Computed values

r²SCAN+D3(BJ) gives NaEuGa6 (space group No. 123) (remark: doubtful) a mean density of states in a window of roughly ±0.2 eV centred on EF of 0.460 states/eV per atom and a degree of spin polarisation around EF of 21.67 %.
DFT (PBEsol) gives Ag2Ni3Sn2 (space group No. 8) (-4.5% biaxial strain parallel to (010)) a mean density of states in a window of roughly ±0.2 eV centred on EF of 0.569 states/eV per atom, a ΔE vs. the undeformed cell of 36.69 meV per atom and a mean in-plane stress σ∥ (positive = tensile) of -8.910 GPa.
r²SCAN+D3(BJ) predicts that LuS (space group No. 216) has a mean density of states in a window of roughly ±0.2 eV centred on EF of 0.433 states/eV per atom, a Fermi-surface average of vF of 6.528 10⁵ m/s and an E − E_rocksalt of 436.0 meV per atom.
revPBE predicts that PbCdSTe (space group No. 25) (remark: doubtful) has a mean density of states in a window of roughly ±0.2 eV centred on EF of 0.188 states/eV per atom.
r2SCAN meta-GGA gives GeScSbSe2Te2 (space group No. 119) (-1.2% [001] uniaxial strain) (remark: doubtful) a mean density of states in a window of roughly ±0.2 eV centred on EF of 0.098 states/eV per atom.
DFT (PBE) predicts that FeNi3GaAl3 (space group No. 99) has a mean density of states in a window of roughly ±0.2 eV centred on EF of 0.577 states/eV per atom.
r2SCAN meta-GGA gives SrHgF3 (space group No. 161) a mean density of states in a window of roughly ±0.2 eV centred on EF of 0.375 states/eV per atom.
DFT (PBE) gives Pd2Pt3 (space group No. 166) a mean density of states in a window of roughly ±0.2 eV centred on EF of 1.905 states/eV per atom.